Calculations on a P_Si-La_Zr pair in ZrSiO₄ (zirconium(IV) silicate) (#141) (lowest-energy structure taken separately for each charge) with HSE06 (remark: not checked against measurements) yield a V_rel (q = 0) of 15.8 Å³, a slope of the defect formation energy versus biaxial strain in the (001) plane (tensile positive) for charge state 0 of -339 meV/%, a rate of change of the formation energy with uniaxial-stress tensile strain along [100], q = 0, lowest value over orientations of -165 meV/% and a maximum ∂E_form/∂ε over orientations, uniaxial tension along [100] with lateral relaxation, charge state 0 of -159 meV/%. Calculations on gaseous TiEt4 (name: tetraethyltitanium) with binary-encounter-Bethe (BEB) theory on G0W0 levels//ωB97X-D3(BJ) (remark: not checked against measurements) yield a Maxwell-averaged electron ionisation rate coefficient ⟨σv⟩ at Te = 2 eV of 9.8e-16 m³/s, a Maxwell-averaged electron ionisation rate coefficient ⟨σv⟩ at Te = 3 eV of 7.2e-15 m³/s, a Maxwell-averaged electron ionisation rate coefficient ⟨σv⟩ at Te = 5 eV of 4.4e-14 m³/s and a Maxwell-averaged electron ionisation rate coefficient ⟨σv⟩ at Te = 10 eV of 2.2e-13 m³/s.